First-principles data

1. freestanding (1̄01)-oriented monoclinic ZrO₂ (P21/c) thin film with a thickness of 8 cation layers, O → NH substitution, 1 per 35 Å² on each side: r2SCAN+rVV10 (remark: not checked against measurements) mean bond distance from surface NH to its 2 neighbouring cations 2.12 Å, average net charge from Bader analysis of surface NH attached to 2 metal centers -1.19 e, average surface M–O_3c bond length 2.12 Å, average net atomic charge (Bader) of surface oxygen with 3 cation neighbors -1.31 e